First-principles data

Calculations on calcium at the gallium position neighboring manganese at the gallium position in gallium mononitride (lowest-energy structure taken separately for each charge) with DD-r2SCAN (remark: not checked against measurements) yield a relaxation volume (charge +1, Fermi level at the valence band top) of 9.3 Å³, a relaxation volume (charge +1, Fermi level at the conduction band bottom) of 15.4 Å³, a slope of the formation energy with tensile biaxial strain in the (001) plane (charge +1, Fermi level at the valence band top) of -244 meV/%, a slope of the formation energy with tensile strain under uniaxial stress along [100] (charge +1, Fermi level at the valence band top, minimum over orientations) of -88 meV/% and a slope of the formation energy with tensile strain under uniaxial stress along [100] (charge +1, Fermi level at the valence band top, maximum over orientations) of -70 meV/%. With DD-r2SCAN, we obtain for Fe on Hf's site in HfSiO4 (I41/amd) (in its lowest form at each charge) (remark: not checked against measurements) a relaxation volume (charge -2, Fermi level at the valence band top) of 4.2 Å³ and a relaxation volume (charge -2, Fermi level at the conduction band bottom) of -3.6 Å³.